Simulation summary

Crystal, Space group, Case, Method, Result
Ga2TeSe, P3m1, external pressure of 2 GPa, MACE-MPA-0+D3(BJ) (machine-learned potential), average volume per atom 25 Å3/atom
K2Zn6O7, P42/mnm, -0.75% biaxial strain in the (100) plane, r²SCAN, lattice parameter c 3.301 Å; ρ 4.962 g/cc; average nearest-neighbor distance 2.038 Å; shortest bond length from O to its first coordination sphere 1.861 Å; maximum first-shell bond length around oxygen 2.072 Å; out-of-plane strain normal to (100) 1.154 %